According to DFT (PBEsol), a (100)-oriented slab of GeIrLa2 (about 11 Å thick (on the ordered crystal's own axes)) has a N(E) within ~0.2 eV of EF of 0.810 states/eV per atom.